Ruddlesden-Popper Sr5Ti4O13 in which La occupies 2 of the Sr sites and Al occupies 2 of the Ti sites in each 2-formula-unit cell, lowest-energy configuration found, zero stress, SG P-1, ideal RP-cell axes a ≤ b / r2SCAN+rVV10 (remark: this method missed its lab check; its symmetry isn't settled) / soft-mode frequency along a 145 cm-1 / soft-mode frequency along b 145 cm-1 / soft-mode frequency along c 177 cm-1 / soft-mode share of the ionic permittivity along a 0.21 / soft-mode share of the ionic permittivity along b 0.38 / soft-mode share of the ionic permittivity along c 0.14
reaction Ru(C6H6)(tmm)* → Ru(tmm)* + C6H6* on Ru(0001) precovered with 7.5 CO per nm², 1.59 nm² cell, tmm: trimethylenemethane / optB88-vdW//rev-vdW-DF2 (remark: the same calculation in rev-vdW-DF2 missed its lab check on clean surfaces' barriers; the clean surface's value is doubtful; DFT didn't follow the whole path) / energy of the transition state less that on the clean surface, both relative to the gas -0.18 eV
gallium phosphide, Os_Ga center, spin-polarized, total moment 0 μB at charge state +1 and 1 μB at charge state 0 / DD-r2SCAN (remark: such barriers missed their lab check, and real ones can be far lower) / Marcus capture barrier (electron capture at charge +1) 1.80 eV / classical capture barrier from the configuration-coordinate curves (hole capture at charge 0) 1.13 eV / Marcus capture barrier (hole capture at charge 0) 0.87 eV
a-Al2O3 surface at a coverage of 7.2 F nm⁻², etch step *AlF + *O + HF(g) + HF(g) → *AlF-F + *O-H + HF(g) (HF splitting its H-F bond over AlF and O, with a second HF as the proton's relay), at a site with one Al, initially bonded to F at 1.78 Å and to O at 1.80, 1.88, 1.88 and 1.88 Å, 1.11 nm² cell / HSE06-D3(BJ)//r2SCAN+rVV10 (remark: one patch of a glass that a learned potential made; one site of one small amorphous model; the surface is metastable, as it has a lower form) / lowest unoccupied level of the slab (after the step, with any gaseous product gone, relative to vacuum) -4.17 eV
amorphous oxide with a metal composition of In:Ga:Zn = 1:1:4, O atom (neighbours Ga at 1.85 Å (which has 4 O), Zn at 1.97 Å (3 O), In at 2.10 Å (5 O); 2.73 Å from the defect) at an O vacancy holding one H (charge +1; as H on metal; the missing O was bonded to 1 In and 2 Zn; nearest metals Zn at 1.7 Å, Zn at 1.7 Å, Zn at 2.8 Å, In at 3.0 Å and In at 3.3 Å) / LAK on r2SCAN geometries (remark: such values missed their lab check; a learned potential made the glass; includes a lasting rearrangement of the glass) / quadrupole coupling C_Q of ¹⁷O 3.97 MHz / field-gradient asymmetry η 0.79
(Sc, F) co-substituted perovskite SrTiO3 (1 Sc on Ti sites and 1 F on O sites per 8 formula units), minimum-energy configuration among those sampled, fully optimized, Cm symmetry, a ≤ b ≤ c in pseudocubic notation / r2SCAN+rVV10 (remark: this method missed its lab check; the cell is polar, so this may be a frozen ferroelectric's response; omits the quantum motion that keeps real SrTiO3 non-polar) / soft-mode share of the ionic permittivity along c 0.13
H-terminated (111) face of diamond, one H on every top C atom, ordered monolayer of the alkene C12H7F17 (C-H* + R-CH=CH2 → C-CH2CH2R*, R = 1H,1H,2H,2H-perfluorodecyl) / BEEF-vdW on rev-vdW-DF2 geometries (remark: this kind of calculation missed its lab check) / packing density with the lowest energy per molecule (out of 2.61, 3.04 and 3.65) 3.04 molecules/nm²
amorphous MgSiO3, one He atom / transition-state theory on rev-vdW-DF2 on r2SCAN+rVV10 geometries (remark: not checked against measurements; a learned potential made the glass; uncertain by an order of magnitude or more; a real film may be far more permeable) / log10 of the permeability in mol/(m s Pa) (dilute gas, 25 °C, median over 5 cells) -32.0 / log10 of the permeability in mol/(m s Pa) (dilute gas, 200 °C, median over 5 cells) -25.1 / log10 of the permeability in mol/(m s Pa) (dilute gas, 400 °C, median over 5 cells) -21.7 / log10 of the permeability in mol/(m s Pa) (dilute gas, 900 °C, median over 5 cells) -18.1
the gas-phase dissociative ionization e⁻ + CoCp(PH3) → Co(PH3) + Cp⁺ + 2 e⁻ / CCSD(T)//ωB97X-D3(BJ) (remark: not checked against measurements; some of this molecule's thresholds have a large triples correction; a ground state's spin is unsure) / thermochemical threshold energy at 0 K 12.83 eV
TiAl in P4/mmm, interstitial He, another low site, He next to 2 Ti and 2 Al, 1.57 Å from the nearest ideal Ti site / DFT (r2SCAN) (remark: run without spin, though r2SCAN would give the crystal moments) / Bader charge of He -0.22 e / Bader volume of He 4.4 Å³
an O vacancy with added 2 H near the interface of amorphous HfO2 on monolayer MoS2, 1.1 Å into the amorphous HfO2 from interface 1 / r2SCAN+rVV10 (remark: one site in one model; the defect moves or rebonds away from this site; a lower structure may be missing; the passivant doesn't stay bonded at the defect; not checked against measurements) / passivation reaction energy (negative if exothermic) exchanging atoms with H2 molecules (Fermi level at mid-gap of monolayer MoS2) -1.49 eV
(Zn, Hf) co-doped layered hexagonal Al0.67Sc0.33N with 4.17% Zn and 4.17% Hf on the cation sites, layers held flat, unstressed, disorder represented by a single Al28Sc16Hf2Zn2N48 quasirandom cell / DFT-LDA (remark: not checked against measurements) / energy relative to the wurtzite phase 16.4 meV per formula unit
non-polar Pbcn phase of HfO2 with 6.25% of the cations replaced by Eu and 1.56% of the O sites vacant for charge compensation, unstressed, disorder represented by a single Hf30Eu2O63 quasirandom cell / DFT (r2SCAN) (remark: not checked against measurements) / energy relative to the polar Pca21 phase 46.0 meV per formula unit
first transition state in the aqueous cleavage of the Si-Si bond of Si(SiH3)(OH)2-SiH3 (a cluster model of silicon) by F⁻, 6 further explicit waters, etchant at 1 mol/L, associative path; at this point: Si-F forms / ωB97M-V/SMD//B3LYP-D4 / Si-Si Wiberg bond order (bond to the leaving group) 0.87 / intrinsic atomic orbital charge on the central Si 1.12 e / intrinsic atomic orbital charge on the leaving Si 0.26 e / Si-F Wiberg bond order (forming bond) 0.21
cubic yttrium oxide, Zr_Y–Ca_Y center, lowest-energy configuration for each charge state / hybrid DFT (HSE06) (remark: not checked against measurements) / relaxation volume (charge +1, Fermi level at the valence band top) -3.8 Å³ / relaxation volume (charge +1, Fermi level at the conduction band bottom) 0.8 Å³
amorphous oxide with a metal composition of In:Ga:Zn = 1:1:2, In atom (bonded to 5 O; to 6 O without the defect; 3.17 Å from the defect) at interstitial H (charge -1; as H on metal; nearest metals Ga at 1.7 Å, Zn at 2.2 Å, In at 2.2 Å, Zn at 2.8 Å and In at 3.1 Å) / HSE06 on r2SCAN geometries (remark: such values missed their lab check, which had only other elements; a learned potential made the glass; usually not the lowest form at this charge) / quadrupole coupling C_Q of ¹¹⁵In -329 MHz
cubic boron arsenide in F-43m, H_i–Si_As center, lowest-energy configuration for each charge state / hybrid DFT (HSE06) (remark: not checked against measurements) / relaxation volume (charge 0) 4.4 Å³ / slope of the formation energy with tensile biaxial strain in the (001) plane (charge 0, minimum over orientations) -66 meV/% / slope of the formation energy with tensile biaxial strain in the (001) plane (charge 0, maximum over orientations) -52 meV/% / slope of the formation energy with tensile strain under uniaxial stress along [110] (charge 0, minimum over orientations) -58 meV/% / slope of the formation energy with tensile strain under uniaxial stress along [110] (charge 0, maximum over orientations) -7 meV/%
rutile SnO2 in P42/mnm, Mo on Sn's site, charge 0, spin 1, about C2h symmetry, nucleus: Sn with 6 O at 2.06 to 2.08 Å, 3.2 Å from the atom with the most spin, mean of 2 alike / hybrid DFT (HSE06) (remark: the isotropic part lacks core polarization) / principal ¹¹⁹Sn hyperfine value (smallest in size) -375 MHz / principal ¹¹⁹Sn hyperfine value (middle in size) -375 MHz / principal ¹¹⁹Sn hyperfine value (largest in size) -389 MHz
conversion of Ni(CH3NC(CH3)NCH2) to Ni plus CH3NC(CH3)NCH2 (all adsorbed) on a Ni2Al3(10-11) slab terminated by Al atoms / r2SCAN+rVV10//rev-vdW-DF2 (remark: this method puts whole depositions too far uphill) / reaction energy (each species adsorbed separately) -0.12 eV
zinc oxide, Bi_Zn center, charge +2, spin 1/2, about C3v symmetry, nucleus: Bi with 4 O at 2.10 to 2.11 Å, part of the defect, 2.1 Å from the atom with the most spin / hybrid DFT (HSE06) / net spin on the atom (in its Voronoi cell) 0.140 electrons / net s spin on the atom (in its PAW sphere) 0.166 electrons / net p spin on the atom (in its PAW sphere) -0.075 electrons / net d spin on the atom (in its PAW sphere) -0.001 electrons
O-deficient orthorhombic Pca2_1 ZrO2 with uncompensated vacancies on 3.12% of the O sites, (001)-oriented film, -2% biaxial strain, Zr32O62 supercell / DFT-LDA (remark: not checked against measurements) / theoretical band gap (counting any defect levels) 1.3 eV
Al2SbAs in P-4m2, vanadium substitutional on Al, alloy with an ordered atomic arrangement / DD-RSH-CAM (remark: this method missed its lab check on levels) / zero phonon line (hole capture at charge -1) 0.79 eV / relaxation energy (hole capture at charge -1) 0.24 eV / mean phonon energy (hole capture at charge -1) 26 meV / lower bound on the Huang Rhys factor (hole capture at charge -1) 9.0 / classical barrier to nonradiative capture (hole capture at charge -1) 0.32 eV / emission peak if radiative (hole capture at charge -1) 0.55 eV
elementary step SiH3N(CH3)2* → SiH2N(CH3)2* + H* on tetragonal MoSi2(112) (Si termination) with CO pre-adsorbed at 8.1 per nm², cell cross-section 1.24 nm^2 / r2SCAN+rVV10//rev-vdW-DF2 (remark: the same calculation in rev-vdW-DF2 missed its lab check on clean surfaces' barriers; the layer has a lower arrangement that the search missed; the surface itself rearranges; counts from the reactant's rearranged layer; the top may be too high, as its layer is in a higher form than the reactant's; may include a further rebuilding of the surface; only an estimate, as no saddle converged; it binds differently on the clean surface) / energy of the transition state less that on the clean surface, both relative to the gas 1.56 eV
platinum dialuminide in Fm-3m, vacancy-assisted Ti migration, at an Al lattice site with a paired Al vacancy, rich limits bounded by the pure elements or by spontaneously forming vacancies, no competing compounds included / PBEsol on r2SCAN geometries (remark: the same calculation in r2SCAN missed its lab check; diffusion in real samples may be far faster) / activation energy of diffusion with equilibrium vacancies (Pt-rich) 2.20 eV / activation energy of diffusion with equilibrium vacancies (Al-rich) 3.49 eV
amorphous oxide with a metal composition of In:Ga:Zn = 3:1:1, O atom (bonded to 2 In, 1 Ga and 1 Zn; to 1 In, 1 Ga and 1 Zn without the defect; 2.83 Å from the defect) at an O vacancy holding one H (charge -1; as H on metal; the missing O was bonded to 2 In and 2 Zn; nearest metals Zn at 1.7 Å, In at 2.2 Å, Zn at 2.3 Å, In at 2.6 Å and Zn at 3.7 Å) / HSE06 on r2SCAN geometries (remark: such values missed their lab check; a learned potential made the glass; it may ionize in a larger cell; metals trap two of the electrons, and in HSE06 such forms are almost never as stable as charge +1) / quadrupole coupling C_Q of ¹⁷O 1.67 MHz
amorphous gallium-zinc oxide (1:5 Ga:Zn), O atom (bonded to 1 Ga and 3 Zn; 3.49 Å from the defect) at an O vacancy holding one H (charge -1; as H on metal; the missing O was bonded to 4 Zn; nearest metals Zn at 1.6 Å, Zn at 1.7 Å, Zn at 1.7 Å, Zn at 2.2 Å and Zn at 3.5 Å) / DFT (r2SCAN) (remark: not checked against measurements; a learned potential made the glass; metals trap two of the electrons, and in HSE06 such forms are almost never as stable as charge +1; without the cell's charged background, about 0.2 eV higher per unit of positive charge; with the core hole its sign may differ) / initial-state O 1s binding-energy shift (relative to its element's mean in the defect-free film) 0.32 eV / initial-state O 1s binding-energy shift (relative to the same atom without the defect) -0.15 eV
bare Si(111), with adatoms and rest atoms (2×2), N atom (bonded to 2 C and Si, and to Si of the surface) of intact adsorbed SiMe3(NMe2), adsorbed at a surface density of 0.65 × 10¹⁴ per cm² / PBEsol ΔSCF on r2SCAN+rVV10 geometries (remark: not checked against measurements; the real surface's full reconstruction is left out) / core-level N 1s binding-energy shift (relative to N bonded to 2 C and Si in gaseous SiMe3(NMe2)) 1.60 eV
a-HfO2 with F coverage of 6.7 nm⁻², surface O atom (bonded to H and 3 Hf; 3.4 Å below the adsorbate-free surface's top heavy atom) beside reacted HF (split into F (on Hf) and H (on O)), adsorbed at a surface density of 0.84 × 10¹⁴ per cm² / r2SCAN ΔSCF on r2SCAN+rVV10 geometries (remark: its lab check passed, but had no case like this; one small patch, and a learned potential made the glass; the surface is metastable, as it has a lower form; other products may be lower) / core-level O 1s binding energy (from the vacuum level of the adsorbate-free surface, calibrated to one measured line) 538.04 eV / core-level O 1s binding-energy shift (relative to the substrate's own line) 2.40 eV / initial-state part of the O 1s shift (relative to the substrate's own line) 1.39 eV / final-state (screening) part of the O 1s shift (relative to the substrate's own line) 1.01 eV
aqueous Ge(SiH3)(OH)2-SiH3 + HF reaction (Ge–Si cleavage, SiGe cluster model), direct path (no adduct), 1 extra explicit water, 1 M etchant / ωB97M-V/C-PCM//B3LYP-D4 (remark: this method missed its lab check; ωB97M-V's barriers for Ge and SiGe are far above those from measured etch rates) / Gibbs energy barrier at 25 °C (largest rise from the reactants or any minimum reached first) 194.1 kJ/mol / log10 of the Eyring rate per bond in s⁻¹ (25 °C, 1 mol/L of etchant) -21.2
fluorine-terminated β-phase Ga2O3(010), terminal F 2.9 nm⁻², bridging F 8.7 nm⁻², etch step *GaF2 + *O + HF(g) + H2O(g) → *GaF2-F + *O-H + H2O(g) (HF splitting its H-F bond over GaF2 and O, with H2O as the proton's relay), at a site with one Ga that starts bonded to F at 1.75, F at 1.99, O at 1.87, O at 1.87 and O at 2.05 Å, 1.37 nm² cell / r2SCAN+rVV10 (remark: not checked against measurements; the surface is metastable, as it has a lower form) / co-adsorption energy of both molecules before reaction (negative if bound) -2.82 eV / reaction energy (from the separated reactants to the separated products) -0.60 eV
zinc-blende ZnS in F-43m, Br_S center / DD-RSH-CAM / distance from the Br atom to its nearest neighbour, Zn (charge +1) 2.58 Å / displacement of the Br atom from the lattice site (charge +1) 0.00 Å
product complex (PC) for RuHCl3 + H2 → RuH2Cl2 + HCl (protolysis, gas phase), singlet state / r2SCAN-D4//ωB97X-D3(BJ) (remark: not checked against measurements; a ground state's spin is unsure) / enthalpy at 298 K relative to the separated reactants 46.8 kJ/mol